crystal, system, theory, remark, "reaction energy of filling the O vacancy (negative if favourable) (from ½N2, charge 0 when empty and -1 when filled, Fermi level at the conduction band minimum) [eV]", "reaction energy of filling the O vacancy (negative if favourable) (from ½N2, charge +2 when empty and -1 when filled, Fermi level at the conduction band minimum) [eV]"
substitutional N at the O site in amorphous InGaZnO4 quenched at 270 K/ps, "at an O site originally bonded to Ga at 1.82 Å, In at 2.13 Å, In at 2.18 Å", DD-PBE0, "a learned potential made the glass; not checked against measurements, and a related check on crystals missed; one site in one model", 0.49, -0.63